{"formula": "YAuOSe", "sg": "R3m", "xc": "MACE-MPA-0 (machine-learned potential)", "ΔE_f [eV atom⁻¹]": -1.51}
{"formula": "3C-SiC", "sg": "F-43m", "case": "under biaxial strain of -1.5% in the (111) plane", "xc": "PBE+D3", "harmonic average of the effective mass of holes over crystal directions [mₑ]": 0.509, "ΔE vs. the undeformed cell [meV atom⁻¹]": 9.702, "avg. in-plane stress (+ = tension) [GPa]": -9.369, "expt.": "unstrained SiC (3C, F-43m): hole mass = 0.45 m_e"}
{"formula": "MoS2", "case": "two-dimensional (2D) nanosheet, biaxial in-plane strain ε = +3%", "xc": "DFT (LDA)", "ionization energy [eV]": 6.03}
{"formula": "BP", "case": "sheet", "xc": "DFT-PBEsol", "ionization energy [eV]": 5.17}
{"formula": "RbLiMgF4", "sg": "P4/mmm", "xc": "HSE06@PBE", "calculated electronic band gap [eV]": 7.77}
{"formula": "PbSnSe2", "sg": "R-3m", "xc": "DFT-PBE", "ΔE_f [eV atom⁻¹]": -0.50}
{"formula": "SnWS4", "sg": "P2/m", "xc": "DFT (LDA)", "electronic DOS in a window of about ±0.2 eV centered on the Fermi energy [states/eV per atom]": 0.258}
{"formula": "In4AlSb5", "sg": "I-4", "xc": "SevenNet-0 (machine-learned potential)", "mean atomic volume [Å3/atom]": 35.3}
{"formula": "SnGe3Si2N8", "sg": "Imm2", "case": "under biaxial strain of -2% in the (001) plane", "xc": "DFT-PBE", "average electron effective mass [mₑ]": 0.32}
{"formula": "NbZn3", "sg": "Pm-3m", "case": "constrained to the MnZn3 lattice", "xc": "LAK", "electronic DOS in a window of about ±0.2 eV centered on the Fermi energy [states/eV per atom]": 0.317, "average v_F [10⁵ m/s]": 5.843}
{"formula": "PtS2", "case": "two-dimensional (2D) nanosheet", "xc": "DFT-PBE", "remark": "without LO-TO splitting", "highest-frequency Γ mode without LO–TO splitting [cm-1]": 323}
{"formula": "WMoS3Se", "sg": "P3m1", "case": "+2.4% biaxial strain in the (0001) plane", "xc": "r2SCAN+D3(BJ)", "ε_⊥ (normal to the (0001) plane) [%]": -0.889}
{"formula": "Ag", "sg": "Fm-3m", "case": "3 GPa", "xc": "WC", "electronic DOS in a window of about ±0.2 eV centered on the Fermi energy [states/eV per atom]": 0.259, "average v_F [10⁵ m/s]": 14.32}
{"formula": "Mn3SnN", "sg": "P-4m2", "xc": "optB88-vdW", "mean atomic volume [Å3/atom]": 12.4}
{"formula": "BeZn3Se4", "sg": "R3m", "xc": "DFT-r2SCAN", "calculated smallest valence-to-conduction band gap at the same k-point [eV]": 2.293}
{"formula": "Co3RuSi8", "sg": "Cmmm", "xc": "DFT-PBEsol", "ΔE_f [eV atom⁻¹]": -0.51}